DFT results

1. ZrNiAl-type LaPdSn: r²SCAN B0 88 GPa
2. NaCdCl3 (Pnma, no. 62): HSE06 computed bandgap energy 4.5 eV
3. indium monoselenide (I4/mmm, no. 139): HSE06 computed bandgap energy 0.1 eV [expt.: InSe (phase not stated): band gap 1.27 eV (single crystal, n-type, long-wavelength photoresponse cut-off, photocurrent spectrum cut-off)]
4. yttrium calcium oxoborate (Cm, no. 8), temperature: 300: HSE06 BTE-calculated κ_latt in the direction of easiest heat flow at 300 K (DFT-HSE06) 2.23 W/m·K, directionally averaged lattice thermal conductivity κL of the isotopically pure crystal at 300 K from the HSE06 phonon BTE 1.90 W/m·K, four-phonon scattering rate normalized to the total rate for heat-carrying phonons at 300 K (BTE at the HSE06 level) 29.0 %, phonon MFP at 50% of cumulative κL at 300 K from the HSE06 Boltzmann transport equation 5.3 nm, κ_lat (a axis, 300 K, HSE06 BTE) 1.69 W/m·K, BTE-calculated LTC along the b axis at 300 K using HSE06 1.66 W/m·K [expt.: thermal conductivity 3.01 W/(m K) (single crystal, along Z, 293 K, along dielectric axis Z)]
5. Th4B2C4O (C2/m, no. 12): r²SCAN root-mean-square Fermi speed ⟨v_F²⟩^(1/2) 3.32 10⁵ m/s, Drude plasma frequency for E ∥ a 2.23 eV, ωp (E ∥ b) 2.22 eV, plasma frequency for light polarized along c 1.71 eV
6. CuGeON (Pmc21, no. 26): HSE06 ΔEf -0.6 eV atom⁻¹
7. Bi2Si3O9 (P63/m, no. 176): r2SCAN+rVV10 largest longitudinal-mode acousto-optic figure of merit 4.24 10⁻¹⁵ s³/kg, highest value of the Brillouin figure n⁷p²/(ρv) 149.6 10⁻⁹ m² s/kg, orientation-averaged dn/dp 8.79 10⁻³ per GPa, largest stress-optical coefficient 3.20 per TPa
8. KAs (P212121, no. 19): r²SCAN κL along the highest-κ direction at 300 K (r2SCAN, BTE) 1.01 W/m·K
9. Cr3GaC2 (P63/mmc, no. 194): G0W0 from r2SCAN G0W0 electron lifetime at 2 eV 5.4 fs, G₀W₀ IMFP for 2 eV electrons 1.05 nm, G₀W₀ IMFP for 5 eV electrons 0.4 nm, quasihole lifetime at 2 eV from one-shot GW 3.2 fs, G0W0 hole inelastic mean free path at 2 eV 0.9 nm
10. In2GeS (I-42d, no. 122): HSE06 HSE06 hole complexity factor 2.0, minimum effective mass of holes over all directions at the HSE06 level 0.97 m0, HSE06 hole effective mass along the heaviest direction 1.33 m0, smallest HSE06-calculated vertical energy distance from the hole band to the next band near the VB edge 0.05 eV, assured Nv*K* for holes (HSE06) 1.7, assured HSE06 hole DOS effective mass 1.66 m0
11. (112) Ga2GeSe surface (I-42d, no. 122): r2SCAN+rVV10 surface formation energy 0.9 J m⁻²
12. Nb2Mn3Co (P63/mmc, no. 194): r²SCAN mass per unit volume 8.10 g/cm3, energy above the convex hull of competing phases 40 meV atom⁻¹, crystal binding energy relative to isolated atoms 4.63 eV atom⁻¹, DOS(EF) 0.79 per eV per atom
13. titanium disulfate (Pnma, no. 62): HSE06 computed bandgap energy 3.9 eV
14. U2Co3Ge (P63/mmc, no. 194): r²SCAN cell volume per atom 15 Å3/atom
15. BaPdS2 (Cmcm, no. 63), carriers: electrons: PBEsol, with the gap widened to HSE06's high-frequency dielectric constant with the band gap corrected to the HSE06 value 6.3, total (electronic + ionic) dielectric constant with the gap shifted to that of HSE06 33.6
16. (11-22) ScFe3Si2 surface (P6/mmm, no. 191): r²SCAN surface formation energy 2.4 J m⁻²
17. La4N3F (Pm-3m, no. 221), spin-orbit: if heavy: r²SCAN electrical resistivity of a square nanowire 8 nm wide at 300 K (r2SCAN, with any SOC correction) 56.5 μΩ-cm
18. Y9Al5S21 (R3), (02-21) surface: r²SCAN surface formation energy 0.8 J m⁻²
19. Sc7Ni2Te2 (Imm2): r2SCAN+rVV10 (remark: the magnetic order is undecided) site magnetic moment (max.) 0.09 μB, μ_0M_s 0.03 T, abs(P(EF)) 8 %, energy of the lowest non-ferromagnetic order relative to the ferromagnetic state 1 meV per magnetic atom
20. Li2Sr2Ge5O13 (P-1), temperature: 300: Boltzmann equation in PET-MAD, on a structure that the potential relaxed and DFT didn't κC/(κP + κC) at 300 K (phonon BTE, ML potential) 42.00 %, fractional four-phonon scattering rate Γ4/Γ_tot of heat-carrying phonons at 300 K from the Boltzmann transport equation (BTE) using an ML interatomic potential 14.0 %, κ-weighted median phonon MFP (MLIP, BTE, 300 K) 8.1 nm, BTE-calculated a-axis lattice thermal conductivity κL at T = 300 K using a machine learning potential (MLP) 1.49 W/m·K, lattice thermal conductivity along the b axis at 300 K from the Boltzmann transport equation with a machine-learning potential 1.05 W/m·K, c-axis phonon thermal conductivity κph at T = 300 K (Boltzmann transport equation, MLFF) 1.49 W/m·K
21. Mg2In7 (P-31m): r²SCAN computed bandgap energy 0.0 eV
22. Y6C3Te2 (R-3m): r²SCAN ΔEf -0.9 eV atom⁻¹
23. K2AgRhBr6 (P-3m1): r2SCAN+rVV10 computed EP at the smallest direct gap 0.00 eV
24. SrCuZnF7 (P21/c, no. 14): r2SCAN+U (remark: without scattering by spins) lattice thermal conductivity along the a axis at 300 K from the Boltzmann transport equation with r2SCAN+U 1.16 W/m·K, b-axis lattice thermal conductivity κl at T = 300 K from Boltzmann transport theory at the r²SCAN+U level 1.30 W/m·K, lattice thermal conductivity along the c axis at 300 K (BTE, r2SCAN+U) 1.47 W/m·K, phonon thermal conductivity κph in the direction where it is highest, from the Boltzmann equation with r2SCAN+U at 300 K 1.48 W/m·K, directionally averaged isotopically pure lattice thermal conductivity κ_lat at 300 K from the Boltzmann transport equation with r²SCAN+U 1.31 W/m·K
25. InGeTe3 (R-3, no. 148): an optimally tuned hybrid (PBE-based, with a spin-orbit correction) computed Eg^dir − Eg (optimally tuned hybrid) 0.09 eV
26. ordered HgSe0.5S0.5 (P-4m2, no. 115): Meep, on r2SCAN wire-grid extinction ratio (ER) at λ = 365 nm 14.4 dB, WGP transmittance at 365 nm 69 %
27. ordered Ga0.875Al0.125N (P3m1, no. 156): HSE06 ΔEf -0.7 eV atom⁻¹
28. SrBi2O6 (P-31m): a model fitted to full electron-phonon transport (PBEsol, on bands fitted to HSE06's) highest direction-averaged electron power factor (PF), modelled by a fit to full matrix elements 2.4 μW/(cm K²)
29. (10-14) Sn4As3 surface (R-3m, no. 166): r2SCAN+rVV10 surface formation energy 0.6 J m⁻²
30. Mn4Ir7Ge6 (Im-3m): r2SCAN, with independent particles 193 nm k value of the film 1.83, real part of the film's complex refractive index at 193 nm 1.96, thickness needed to block 193 nm light to OD 3 58 nm
31. Sc3MgIn (Cmcm, no. 63): r²SCAN mass per unit volume 3.95 g/cm3, energy above the convex hull of competing phases 19 meV atom⁻¹, crystal binding energy relative to isolated atoms 3.53 eV atom⁻¹, DOS(EF) 0.66 per eV per atom
32. FeCo4Ni7 (P4/mmm): r²SCAN mass per unit volume 9.09 g/cm3, energy above the convex hull of competing phases 15 meV atom⁻¹, crystal binding energy relative to isolated atoms 4.72 eV atom⁻¹, DOS(EF) 0.71 per eV per atom